## Mo$_{3}$Si$_{4}$ [I4/mmm]
DFT-r2SCAN results
compression modulus: 228 GPa

## NdYCl3 [C2/m]
r²SCAN+rVV10 results
compression modulus: 33 GPa

## CrHo$_{3}$O$_{6}$ [R$\bar{3}$]
DFT-r2SCAN results
compression modulus: 169 GPa

## Mo$_{2}$Zr$_{2}$C$_{3}$ [R$\bar{3}$m]
DFT-r2SCAN results
compression modulus: 251 GPa